DFT results

crystal; space group; case; method; remark; isotropic ¹⁷⁷Hf hyperfine coupling a [MHz]; axial ¹⁷⁷Hf hyperfine coupling b (A∥ = a + 2b) [MHz]
monoclinic hafnia; -; Pb replacing Hf (PbHf), charge -1, spin 1/2, about C1 symmetry, nucleus: Hf with 7 O at 1.99 to 2.25 Å, 3.93 Å from the atom with the most spin; PBEsol on HSE06 geometries; "this charge is never the stable one; the isotropic part lacks core polarization"; 5.53; 0.83
HZO; Pc; Sc-Ga pair (ScHf–GaHf), polar orthorhombic phase, Hf and Zr in alternate (001) planes, charge -1, spin 1/2, about C1 symmetry, nucleus: Hf with 7 O at 2.03 to 2.31 Å, 4.7 Å from the atom with the most spin; PBEsol on HSE06 geometries; "this charge is never the stable one; the isotropic part lacks core polarization"; 3.68; 1.30
hafnon (hafnium silicate); -; Co replacing Hf (CoHf), charge -3, spin 1, about C2v symmetry, nucleus: Hf with 8 O at 2.00 to 2.36 Å, 3.4 Å from the atom with the most spin, mean of 2 alike; DD-PBE0 on HSE06 geometries; "hardly checked against measurements for such a metal; the isotropic part lacks core polarization"; -0.92; 0.13
α-aluminum oxide; R-3c; Hf-Cl pair (HfAl–ClO), charge +1, spin 1/2, about C1 symmetry, nucleus: Hf with 5 O at 2.00 to 2.22 Å and 1 Cl at 2.37 Å, part of the defect and with the most spin; HSE; "hardly checked against measurements for such a metal; the orbital term is left out, and may be large; the isotropic part lacks core polarization"; -65.5; -18.0